crystal; space group; system; functional; remark; result
SrPb2SnO; P4/mmm, tetragonal; -; DFT-PBEsol; doubtful; density of electronic states g(E) within roughly 0.2 eV on either side of the Fermi level 0.207 states/eV per atom
AlB; R-3m; -; TPSS; -; "density of electronic states g(E) within roughly 0.2 eV on either side of the Fermi level 0.193 states/eV per atom; ⟨vF⟩ 13.04 10⁵ m/s"
Ba2Pt2Zn; R-3m, rhombohedral; on the lattice of Ba2Rh2Zn; DFT-PBEsol; -; density of electronic states g(E) within roughly 0.2 eV on either side of the Fermi level 0.530 states/eV per atom
W2PtNi; Pmm2, orthorhombic; -; DFT (LDA); -; "density of electronic states g(E) within roughly 0.2 eV on either side of the Fermi level 0.700 states/eV per atom; ⟨vF⟩ 3.699 10⁵ m/s"
CaPdNiP2; I-4m2; -; SG4; -; density of electronic states g(E) within roughly 0.2 eV on either side of the Fermi level 0.419 states/eV per atom
Ta4ZnGeC2; P-6m2; -; rSCAN; -; density of electronic states g(E) within roughly 0.2 eV on either side of the Fermi level 0.391 states/eV per atom
CsCl-type RuSi; Pm-3m, cubic; -; vdW-DF-cx; -; density of electronic states g(E) within roughly 0.2 eV on either side of the Fermi level 0.113 states/eV per atom
Sc3N2; R-3m, rhombohedral; -; PBEsol+SOC; -; density of electronic states g(E) within roughly 0.2 eV on either side of the Fermi level 0.601 states/eV per atom
EuAg2GaGe; I4mm, tetragonal; -; r2SCAN+SOC; -; "density of electronic states g(E) within roughly 0.2 eV on either side of the Fermi level 1.046 states/eV per atom; maximum spin magnetic moment on a single atom 6.409 μ_B; largest single-atom μ_orb (magnitude) 0.420 μ_B"
Sc2Fe3Ir; R-3m, rhombohedral; -; WC; -; "density of electronic states g(E) within roughly 0.2 eV on either side of the Fermi level 0.959 states/eV per atom; spin polarisation near the Fermi level -3.96 %; maximum spin magnetic moment on a single atom 1.747 μ_B"
LaFeGa5; P4/mmm, tetragonal; on the lattice of ScFeGa5; LDA (VWN); -; density of electronic states g(E) within roughly 0.2 eV on either side of the Fermi level 0.441 states/eV per atom
CaLa2Hg3; P4/mmm, tetragonal; -; HSEsol; -; density of electronic states g(E) within roughly 0.2 eV on either side of the Fermi level 0.733 states/eV per atom
ordered SrAuGe0.5Si0.5; P4mm, tetragonal; on the lattice of Sr2Rh2GeSi; HISS; -; density of electronic states g(E) within roughly 0.2 eV on either side of the Fermi level 0.333 states/eV per atom
IrCuAl6; P4/mmm, tetragonal; -; DFT-PBEsol; -; density of electronic states g(E) within roughly 0.2 eV on either side of the Fermi level 0.374 states/eV per atom
Pt3Rh; Pm-3m, cubic; on the lattice of Mn3Rh; rSCAN; -; "density of electronic states g(E) within roughly 0.2 eV on either side of the Fermi level 1.112 states/eV per atom; ⟨vF⟩ 5.430 10⁵ m/s"
SrPd2Sn2; C2/m, monoclinic; -; DFT-PBEsol; -; "density of electronic states g(E) within roughly 0.2 eV on either side of the Fermi level 0.448 states/eV per atom; directionally averaged bare plasma frequency 4.902 eV; (ρλ)_avg over directions 15.10 10⁻¹⁶ Ω m²"
TiPdAs; P-62m, hexagonal; -; DFT-PBEsol; -; "density of electronic states g(E) within roughly 0.2 eV on either side of the Fermi level 0.918 states/eV per atom; spin polarisation near the Fermi level 6.08 %; maximum spin magnetic moment on a single atom 0.178 μ_B"
LuAg2In; Fm-3m, cubic; on the lattice of ScAg2In; DFT-r2SCAN; -; "density of electronic states g(E) within roughly 0.2 eV on either side of the Fermi level 0.305 states/eV per atom; ⟨vF⟩ 8.034 10⁵ m/s; directionally averaged bare plasma frequency 5.226 eV; (ρλ)_avg over directions 15.07 10⁻¹⁶ Ω m²"
ZrNb2Si2C5; P3m1, trigonal; -; MS-PBEl; -; density of electronic states g(E) within roughly 0.2 eV on either side of the Fermi level 0.331 states/eV per atom
MgCuAl; Imma; -; r2SCAN-L; -; density of electronic states g(E) within roughly 0.2 eV on either side of the Fermi level 0.233 states/eV per atom
TaTi2; Cmmm; -; DFT-HSE06; -; density of electronic states g(E) within roughly 0.2 eV on either side of the Fermi level 1.572 states/eV per atom
Cr3Si-type Mo3Sn; -; -; DFT (LDA); -; density of electronic states g(E) within roughly 0.2 eV on either side of the Fermi level 0.590 states/eV per atom
Hf4CoPd; P4/mmm, tetragonal; -; rev-vdW-DF2; -; "density of electronic states g(E) within roughly 0.2 eV on either side of the Fermi level 0.846 states/eV per atom; spin polarisation near the Fermi level -9.58 %; maximum spin magnetic moment on a single atom 0.478 μ_B"
Ti2MoRu; Fm-3m, cubic; -; DFT-r2SCAN; -; "density of electronic states g(E) within roughly 0.2 eV on either side of the Fermi level 0.937 states/eV per atom; ⟨vF⟩ 4.867 10⁵ m/s"